r2SCAN with spin-orbit coupling gives Tl2IBr [Pmma] a VBM spin splitting (r2SCAN) of 0.000 meV, a Rashba parameter at the VBM (r2SCAN) of 0.00 eV Å, a CB-edge spin splitting Δ$_{c}$ from r2SCAN of 0.000 meV, a r2SCAN Rashba coefficient α$_{R}$ at the CBM of 0.00 eV Å and a valence-band-edge valley splitting calculated with r²SCAN of 0.000 meV.

r2SCAN with spin-orbit coupling gives Na$_{2}$LiSb [P6$_{3}$/mmc] a VBM spin splitting (r2SCAN) of 0.000 meV, a Rashba parameter at the VBM (r2SCAN) of 0.00 eV Å, a CB-edge spin splitting Δ$_{c}$ from r2SCAN of 0.000 meV, a r2SCAN Rashba coefficient α$_{R}$ at the CBM of 0.00 eV Å and a valence-band-edge valley splitting calculated with r²SCAN of 0.000 meV.